DFT results

Formula	Space group	Method	Remark	Formation energy from the elements [eV per atom]
orthorhombic Zr₂Nb₄FeAs₂	#38	DFT-HSE06	doubtful: it includes the strain energy of another functional's geometry	-0.38
Al2BN2Sb	P3m1	r2SCAN-L	-	-0.52
Hf5Ti3Ta6	Pm	PET-OMat-S (machine-learned potential)	-	0.10
rhombohedral RaSrSTe	#160	DFT-PBEsol	-	-1.85
Ga2Al2PSb3	C2	DFT-PBEsol	-	-0.18
MgZrCd	P4/nmm	DFT (LDA)	-	-0.14
orthorhombic Sc₃Hf₂TaPt₆	#65	DFT-PBEsol	-	-0.97
cubic Zn₂Pd₆B	#225	rVV10	doubtful: it includes the strain energy of another functional's geometry	-0.33
AlYCu2	Fm-3m	WC	-	-0.37
trigonal Ga₉In₃N₂	#164	WC	doubtful: it includes the strain energy of another functional's geometry	0.10
NiTeBr	C2/m	rMS-RPBEl	doubtful: it includes the strain energy of another functional's geometry	-0.17
rhombohedral Sr₂TeCl₂	#166	DFT (LDA)	-	-2.29
tetragonal In₂AlSe₄	#112	PET-OMat-S (machine-learned potential)	-	-0.57
Ag4IrNiAl6	P4mm	DFT-r2SCAN	-	-0.27
orthorhombic Ti₃HfNb₂GeSi₂	#38	DFT-PBEsol	-	-0.73
HfZrTa6Ge4	Amm2	DFT-PBEsol	-	-0.48
tetragonal VAgCd₂	#123	DFT-PBEsol	-	0.22
rhombohedral Ga₅Al₂P₃Sb₄	#160	DFT (LDA)	doubtful: it includes the strain energy of another functional's geometry	-0.20
cubic Pt₇Pb	#225	RPA@r2SCAN	-	-0.06
tetragonal Cd₂GeO₄ (cadmium orthogermanate)	#122	DFT-PBEsol	-	-1.38
Hf4NiAs	P4/mcc	DFT-r2SCAN	-	-0.59
Al2B3As3Sb2	Imm2	DFT-PBEsol	-	0.20
tetragonal Mg₅Zr₄	#139	AM05	doubtful: it includes the strain energy of another functional's geometry	0.02
orthorhombic Pt₃Cu₃Ga₂	#47	DFT-HSE06	-	-0.53
trigonal Hg₅ZnS₂Te₄	#156	PET-MAD-S 1.6 (machine-learned potential)	-	-0.26
Ti2ZrCo3	P4/mmm	DFT-HSE06	doubtful: it includes the strain energy of another functional's geometry	-0.10
rhombohedral Sc₄RhCo₂Mg	#166	PET-OMat-S (machine-learned potential)	-	-0.39
orthorhombic Au₂Ag₆Bi	#71	PET-OMAD-S (machine-learned potential)	-	0.05
tetragonal Ti₄CrMoPt₂	#123	DFT-HSE06	doubtful: a missing or small moment may come from starting with too little spin, or none	-0.52
monoclinic Zr₄PdPt₃Ge₄	#6	DFT (LDA)	doubtful: it includes the strain energy of another functional's geometry	-1.04
Ba2AgPd3Zn4	C222	r2SCAN+SOC	doubtful: it includes the strain energy of another functional's geometry	-0.44
orthorhombic Sb₂GaP₃	#71	SCAN	doubtful: it includes the strain energy of another functional's geometry	0.14